Computed values

Compound, Space group, Case, Functional, Remark, Result
Sc3Se2Te2, C2/m, -, SevenNet-l3i5 (machine-learned potential), -, G_VRH 22.08 GPa; E_Hill 54.63 GPa; Poisson's ratio (Voigt–Reuss–Hill average) 0.237; longitudinal wave speed c_L in a polycrystal 3.608 km/s; isotropic aggregate V_S 2.118 km/s; elastic-constant Debye temperature T_D 234.7 K
hexagonal HfAu2, P6/mmm, fixed HfCu2 cell, DFT (r2SCAN), without LO-TO splitting, highest phonon wavenumber at q = 0 (without LO–TO splitting) 289 1/cm
cubic LiHfIrPb, F-43m, -, DFT (PBEsol), -, electron effective mass m* 0.25 m₀
wulfenite (PbMoO4), I41/a, at 3 GPa, B3LYP, -, theoretical smallest direct gap 4.359 eV
SnGeSi, P-3m1, -, GFN1-xTB (tight binding), -, lowest optical phonon frequency at Γ (imaginary shown as negative) 33.59 1/cm
CsCl-type RhAl, -, -2% strain applied along the [110] axis, DFT (r2SCAN), -, "electronic DOS in a window of about ±0.2 eV centered on the Fermi energy 0.279 states/eV per atom; Fermi-surface average of v_F 5.632 10⁵ m/s; strain energy 4.905 meV per atom; uniaxial stress (+ tensile, − compressive) -5.862 GPa"
tetragonal TiPtAg, I4mm, -, PET-OMat-S (machine-learned potential), -, lowest optical phonon frequency at Γ (imaginary shown as negative) 118.1 1/cm
BaSrMgB2O6, Cm, -, DFT (PBEsol), -, theoretical smallest direct gap 4.683 eV